Simulation summary

With ωB97M-V//r2SCAN+rVV10, we obtain for the reaction Ga* + 3 F* + PEt3(g) → Ga vacancy + GaF3(PEt3)(g) at a top Ga atom (originally bonded to 3 F and 2 O) on β-Ga₂O₃(010) slab with a fluorinated surface holding 11.6 F per nm² (cell area 1.37 nm²) (remark: not checked against measurements; the surface is metastable, as it has a lower form) an overall reaction energy per removed atom of 3.06 eV.
With r2SCAN+rVV10, we obtain for the reaction Cu* + 2 HCl(g) + 2 N2H4(g) → CuCl2(N2H4)2(g) + H2(g) at the added Cu atom (originally bonded to 3 Cu) on Cu(111) with a single adatom (cell area 1.37 nm²) (remark: not checked against measurements) an overall reaction energy per removed atom of -2.17 eV.
With r2SCAN+rVV10, we obtain for the etch reaction ZnO(s) + 2 HCOOH(g) → Zn(HCOO)2(g) + H2O(g) of crystalline ZnO (P63mc) an overall reaction energy per removed atom of 0.93 eV.
With HSE06-D3(BJ)//r2SCAN+rVV10, we obtain for the reaction Sc* + 3 F* + HCl(g) → Sc vacancy + ScF2Cl(g) + HF(g) at a top Sc atom (originally bonded to 6 F) on ScF3(100) at its sixfold site (1.62 nm² cell) (remark: r2SCAN+rVV10 missed its lab check on which materials etch; includes a rearrangement of the surface; the vacancy's form may be peculiar to r2SCAN+rVV10) an overall reaction energy per removed atom of 5.13 eV.